{"formula": "monoclinic aluminum antimonate", "sg": "#14", "xc": "PBE", "formation energy from the elements [eV per atom]": -2.02}
{"formula": "orthorhombic Tl₄ZnTe₃", "sg": "#45", "xc": "r2SCAN+rVV10", "formation energy from the elements [eV per atom]": -0.34}
{"formula": "cubic CuZnP", "sg": "#216", "xc": "r2SCAN", "formation energy from the elements [eV per atom]": -0.14}
{"formula": "rhombohedral Hg₃TeI₄", "sg": "#161", "xc": "r2SCAN", "formation energy from the elements [eV per atom]": -0.27}
{"formula": "monoclinic CsAg₂ICl₂", "sg": "#11", "xc": "r2SCAN+rVV10", "formation energy from the elements [eV per atom]": -1.10}
{"formula": "Co9S8", "sg": "Fm-3m", "measured": "formation enthalpy = -192 kcal/mol (298 K)", "xc": "r2SCAN", "formation energy from the elements [eV per atom]": -0.43}
{"formula": "rhombohedral Ba₄CoRe₂O₁₂", "sg": "#166", "xc": "r2SCAN+U", "formation energy from the elements [eV per atom]": -2.57}
{"formula": "orthorhombic LiLu₃O₅", "sg": "#63", "xc": "HSE06", "formation energy from the elements [eV per atom]": -3.26}
{"formula": "triclinic TlCd₂Se₃", "sg": "#1", "xc": "r2SCAN+rVV10", "formation energy from the elements [eV per atom]": -0.54}
{"formula": "CoMnS2", "sg": "R3m", "xc": "r2SCAN", "formation energy from the elements [eV per atom]": -0.78}
{"formula": "orthorhombic Rb₅NaSe₃", "sg": "#44", "xc": "r2SCAN+rVV10", "formation energy from the elements [eV per atom]": -1.22}
{"formula": "tetragonal Cs₂AlHF₄", "sg": "#123", "xc": "r2SCAN", "formation energy from the elements [eV per atom]": -2.85}
{"formula": "monoclinic CaCO₂(SO₄)", "sg": "#5", "xc": "r2SCAN", "formation energy from the elements [eV per atom]": -1.97}
{"formula": "tetragonal PdAl₂S₄", "sg": "#87", "xc": "r2SCAN+rVV10", "formation energy from the elements [eV per atom]": -0.97}
{"formula": "NpSb", "sg": "Fm-3m", "xc": "PBE", "formation energy from the elements [eV per atom]": -0.23}
{"formula": "hexagonal AcPtGe", "sg": "#187", "xc": "r2SCAN", "formation energy from the elements [eV per atom]": -1.14}